compound, case, theory, remark, result
third intermediate in the aqueous cleavage of the Si-N bond of Si(OH)3-NHSiF3 (a cluster model of silicon nitride) by HF2⁻, "3 further explicit waters, etchant at 1 mol/L, associative path; at this point: adduct", B3LYP-D4/C-PCM, -, Si–N distance to the leaving group 2.107 Å; Si-F bond length (entering group) 1.681 Å; angle of the new bond relative to the bond to the leaving group 176 degrees
second intermediate in the aqueous cleavage of the Si-N bond of Si(NH2)2F-NHSiH3 (a cluster model of silicon nitride) by F⁻, "3 further explicit waters, etchant at 1 mol/L, associative path; at this point: adduct", B3LYP-D4/C-PCM, -, Si–N distance to the leaving group 1.740 Å; Si-O bond length (entering group) 1.664 Å; angle of the new bond relative to the bond to the leaving group 117 degrees
transition state of the first step of aqueous silicon–nitrogen bond cleavage by H₃PO₄ in the silicon nitride model compound Si(NH₂)F₂–NHSiH₃, "3 further explicit waters, etchant at 1 mol/L, associative path; at this point: Si-O forms", B3LYP-D4/C-PCM, the vibrations don't confirm a saddle, Si–N distance to the leaving group 1.658 Å; modulus of the imaginary frequency ω_i 28 cm-1; length of the forming Si–O bond 3.120 Å; forming bond–leaving group bond angle 65 degrees
fourth transition state in the aqueous cleavage of the Si-N bond of Si(NH2)2(OH)-NHSiH3 (a cluster model of silicon nitride) by NH2OH (by its O), "3 further explicit waters, etchant at 1 mol/L, associative path; at this point: Si-N breaks", B3LYP-D4/C-PCM, -, Si–N distance to the leaving group 2.455 Å; modulus of the imaginary frequency ω_i 163 cm-1
first intermediate in the aqueous cleavage of the Si-N bond of Si(OSi(OH)3)(OH)2-NHSiH3 (a cluster model of nitride with silica on it) by F⁻, "3 further explicit waters, etchant at 1 mol/L, associative path; at this point: adduct", B3LYP-D4/C-PCM, -, Si–N distance to the leaving group 1.733 Å; Si-F bond length (entering group) 1.777 Å; angle of the new bond relative to the bond to the leaving group 88 degrees
the third intermediate in the aqueous cleavage of the Si-N bond of Si(NH2)3-NHSi(OH)3 (a cluster model of silicon nitride) by water, "3 further explicit waters, in pure water, associative path; at this point: adduct", B3LYP-D4/C-PCM, -, Si–N distance to the leaving group 1.942 Å; Si-O bond length (entering group) 1.646 Å; angle of the new bond relative to the bond to the leaving group 92 degrees
the second transition state in the aqueous cleavage of the Si-N bond of SiH(OH)2-NHSiH3 (a cluster model of silicon nitride) by H3PO4, "3 further explicit waters, etchant at 1 mol/L, associative path; at this point: Si-N breaks", B3LYP-D4/C-PCM, -, Si–N distance to the leaving group 2.504 Å; modulus of the imaginary frequency ω_i 95 cm-1
first intermediate in the aqueous cleavage of the Si-N bond of Si(SiH3)(NH2)2-NHSiH3 (a cluster model of silicon-rich nitride) by water, "3 further explicit waters, in pure water, associative path; at this point: adduct", B3LYP-D4/C-PCM, -, Si–N distance to the leaving group 1.744 Å; Si-O bond length (entering group) 1.767 Å; angle of the new bond relative to the bond to the leaving group 95 degrees
first transition state in the aqueous cleavage of the Si-N bond of Si(OH)3-NHSiH3 (a cluster model of silicon nitride) by F⁻ with NH4⁺, "3 further explicit waters, etchant at 1 mol/L, its parts already together, associative path; at this point: Si-F forms", B3LYP-D4/C-PCM, -, Si–N distance to the leaving group 1.738 Å; modulus of the imaginary frequency ω_i 126 cm-1; length of the forming Si–F bond 2.182 Å; forming bond–leaving group bond angle 79 degrees
transition state of the gas-phase reaction MoO2Br2 + Si(NH2)4 → MoO(OSi(NH2)3)(NH2)Br2, singlet path; second reactant: a molecular model of an amino group; surface modeled: silicon nitride, ωB97X-V, "another of the model's groups binds in the highest saddle, which may lie too low", breaking Si–N bond length 1.97 Å; bond order (Mayer) of the Si–N bond undergoing cleavage 0.75; length of the forming Mo–N bond 2.16 Å; Mayer bond order of the forming Mo-N bond 0.68; length of the forming Si–O bond 1.85 Å; Mayer bond order of the forming Si-O bond 0.70
the third transition state in the aqueous cleavage of the Si-N bond of Si(NH2)(OH)2-N(SiH3)2 (a cluster model of silicon nitride) by HF, "3 further explicit waters, etchant at 1 mol/L, associative path; at this point: 2 H transfers", B3LYP-D4/C-PCM, -, Si–N distance to the leaving group 2.017 Å; modulus of the imaginary frequency ω_i 880 cm-1
first intermediate in the H₂SO₄-assisted hydrolysis of the Si-N bond of the silicon nitride cluster model Si(OH)₃-NH₂ in aqueous solution, "3 further explicit waters, etchant at 1 mol/L, its parts already together, associative path; at this point: adduct", B3LYP-D4/C-PCM, -, Si–N distance to the leaving group 1.927 Å
"first transition state in the aqueous cleavage of the Si-N bond of Si(OH)-NH at a corner of the cage Si4(NH)6, whose other corners bear H (a cluster model of silicon nitride) by acid hydrolysis with H3O⁺", "3 further explicit waters, etchant at 1 mol/L, associative path; at this point: Si-O forms", B3LYP-D4/C-PCM, -, Si–N distance to the leaving group 1.912 Å; modulus of the imaginary frequency ω_i 98 cm-1; length of the forming Si–O bond 2.447 Å; forming bond–leaving group bond angle 178 degrees
first intermediate in the aqueous cleavage of the Si-N bond of Si(NH2)3-NH2 (a cluster model of silicon nitride) by acid hydrolysis with H3O⁺, "3 further explicit waters, etchant at 1 mol/L, associative path; at this point: adduct", B3LYP-D4/C-PCM, -, Si–N distance to the leaving group 1.962 Å; Si-O bond length (entering group) 1.938 Å; angle of the new bond relative to the bond to the leaving group 179 degrees
second intermediate in the aqueous cleavage of the Si-N bond of Si(NH2)3-NH2 (a cluster model of silicon nitride) by HF with H3O⁺, "3 further explicit waters, etchant at 1 mol/L, its parts already together, associative path; at this point: adduct", B3LYP-D4/C-PCM, -, Si–N distance to the leaving group 1.971 Å; Si-O bond length (entering group) 1.670 Å; angle of the new bond relative to the bond to the leaving group 87 degrees
first intermediate of Si-N bond cleavage by H₂SO₄ in the silicon nitride cluster model Si(NH₂)₃-NHSiH₃ in water, "3 further explicit waters, etchant at 1 mol/L, its parts already together, associative path; at this point: adduct", B3LYP-D4/C-PCM, -, Si–N distance to the leaving group 1.707 Å; Si-O bond length (entering group) 1.908 Å; angle of the new bond relative to the bond to the leaving group 89 degrees
first intermediate in the aqueous cleavage of the Si-N bond of Si(NH2)2F-NH2 (a cluster model of silicon nitride) by acid hydrolysis with H3O⁺, "3 further explicit waters, etchant at 1 mol/L, associative path; at this point: adduct", B3LYP-D4/C-PCM, -, Si–N distance to the leaving group 1.732 Å; Si-O bond length (entering group) 1.852 Å; angle of the new bond relative to the bond to the leaving group 90 degrees
fourth intermediate in the aqueous cleavage of the Si-N bond of Si(NH2)2(OH)-N(SiH3)2 (a cluster model of silicon nitride) by HF with H3O⁺, "3 further explicit waters, etchant at 1 mol/L, its parts already together, associative path; at this point: adduct", B3LYP-D4/C-PCM, -, Si–N distance to the leaving group 1.823 Å; Si-F bond length (entering group) 1.716 Å; angle of the new bond relative to the bond to the leaving group 91 degrees
second intermediate in the aqueous cleavage of the Si-N bond of Si(NHSiH3)(NH2)2-NHSiH3 (a cluster model of silicon nitride) by HF with H3O⁺, "3 further explicit waters, etchant at 1 mol/L, its parts already together, associative path; at this point: adduct", B3LYP-D4/C-PCM, -, Si–N distance to the leaving group 1.780 Å
second saddle point along the path for aqueous-phase Si–N cleavage by HF₂⁻ in a Si(NH₂)₂F–NHSiH₃ cluster representing silicon nitride, "2 further explicit waters, etchant at 1 mol/L, associative path; at this point: 2 H transfers", B3LYP-D4/C-PCM, -, Si–N distance to the leaving group 1.744 Å; modulus of the imaginary frequency ω_i 380 cm-1
first intermediate in the aqueous cleavage of the Si-N bond of Si(NH2)3-N(SiH3)2 (a cluster model of silicon nitride) by water, "3 further explicit waters, in pure water, associative path; at this point: adduct", B3LYP-D4/C-PCM, -, Si–N distance to the leaving group 1.776 Å; Si-O bond length (entering group) 1.745 Å; angle of the new bond relative to the bond to the leaving group 99 degrees
second intermediate in the aqueous cleavage of the Si-N bond of Si(NH2)2(OH)-NHSiH3 (a cluster model of silicon nitride) by two HF, "3 further explicit waters, etchant at 1 mol/L, its parts already together, associative path; at this point: adduct", B3LYP-D4/C-PCM, -, Si–N distance to the leaving group 1.716 Å; Si-F bond length (entering group) 1.709 Å; angle of the new bond relative to the bond to the leaving group 92 degrees
sixth transition state in the aqueous cleavage of the Si-N bond of Si(OSiH3)(NH2)2-NHSiH3 (a cluster model of silicon oxynitride) by HF with H3O⁺, "3 further explicit waters, etchant at 1 mol/L, its parts already together, associative path; at this point: Si-N breaks", B3LYP-D4/C-PCM, -, Si–N distance to the leaving group 2.827 Å; modulus of the imaginary frequency ω_i 74 cm-1
the gas-phase ligand exchange Si(CH3)3(N(CH3)2) + AlCl3 → SiCl(CH3)3 + Al(N(CH3)2)Cl2, -, ωB97X-D3(BJ), -, length of the reacting Si–N bond in the first reactant 1.74 Å; Mayer bond order of the reacting Si-N bond in the first reactant 1.07; net charge on the Si atom in reactant 1 by Hirshfeld partitioning 0.41 e; d(Al–Cl) of the reacting bond in the second reactant 2.07 Å; Mayer bond order in reactant 2 of the Al–Cl bond involved in the reaction 1.27; net atomic charge of Al in the second reactant from Hirshfeld analysis 0.54 e
first transition state in the aqueous cleavage of the Si-N bond of SiF3-N(SiH3)2 (a cluster model of silicon nitride) by NH2OH (by its O), "3 further explicit waters, etchant at 1 mol/L, associative path; at this point: Si-O forms and H transfer", B3LYP-D4/C-PCM, -, Si–N distance to the leaving group 1.688 Å; modulus of the imaginary frequency ω_i 100 cm-1; length of the forming Si–O bond 2.456 Å; forming bond–leaving group bond angle 86 degrees
the gas-phase protolysis SiH3N(CH3)2 + HCOOH → SiH3OCHO + HN(CH3)2, -, ωB97X-D3(BJ), -, length of the reacting Si–N bond in the first reactant 1.72 Å; Mayer bond order of the reacting Si-N bond in the first reactant 1.11; net charge on the Si atom in reactant 1 by Hirshfeld partitioning 0.34 e; d(H–O) of the reacting bond in the second reactant 0.97 Å; Mayer bond order in reactant 2 of the H–O bond involved in the reaction 0.95
second transition state in the aqueous cleavage of the Si-N bond of Si(NH2)3-NH2 (a cluster model of silicon nitride) by OH⁻ with N(CH3)4⁺, "3 further explicit waters, etchant at 1 mol/L, its parts already together, associative path; at this point: H transfer", B3LYP-D4/C-PCM, -, Si–N distance to the leaving group 1.926 Å; modulus of the imaginary frequency ω_i 950 cm-1
third transition state in the aqueous cleavage of the Si-N bond of Si(OH)3-NHCH3 (a cluster model of SiCN) by water (helped by H3PO4), "3 further explicit waters, etchant at 1 mol/L, associative path; at this point: Si-N breaks", B3LYP-D4/C-PCM, -, Si–N distance to the leaving group 2.765 Å; modulus of the imaginary frequency ω_i 60 cm-1
the fourth intermediate in the aqueous cleavage of the Si-N bond of Si(NH2)3-NHSi(OH)3 (a cluster model of silicon nitride) by water, "3 further explicit waters, in pure water, associative path; at this point: adduct", B3LYP-D4/C-PCM, -, Si–N distance to the leaving group 2.020 Å; Si-O bond length (entering group) 1.593 Å; angle of the new bond relative to the bond to the leaving group 94 degrees
first intermediate in the aqueous cleavage of the Si-N bond of Si(NH2)2F-NH2 (a cluster model of silicon nitride) by F⁻, "3 further explicit waters, etchant at 1 mol/L, associative path; at this point: adduct", B3LYP-D4/C-PCM, -, Si–N distance to the leaving group 1.726 Å; Si-O bond length (entering group) 1.939 Å; angle of the new bond relative to the bond to the leaving group 87 degrees
second transition state in the aqueous cleavage of the Si-N bond of Si(OH)3-NHSi(CH3)3 (a cluster model of SiCN) by acid hydrolysis with H3O⁺, "3 further explicit waters, etchant at 1 mol/L, associative path; at this point: Si-N breaks and 2 H transfers", B3LYP-D4/C-PCM, -, Si–N distance to the leaving group 2.392 Å; modulus of the imaginary frequency ω_i 149 cm-1
third transition state in the aqueous cleavage of the Si-N bond of Si(NHSiH3)2(NH2)-NH2 (a cluster model of silicon nitride) by water (helped by H2PO4⁻), "3 further explicit waters, etchant at 1 mol/L, associative path; at this point: Si-O forms", B3LYP-D4/C-PCM, -, Si–N distance to the leaving group 1.939 Å; modulus of the imaginary frequency ω_i 91 cm-1; length of the forming Si–O bond 2.570 Å; forming bond–leaving group bond angle 77 degrees